Simulation summary

r2SCAN+D3(BJ) gives ordered In$_{0.5}$Ga$_{0.5}$Te in R3m, rhombohedral a calculated E$_g$ (direct) of 0.448 eV.
PBEsol predicts that NiFe2 in Fm-3m has a total magnetic moment per atom of 2.11 μ_B/atom.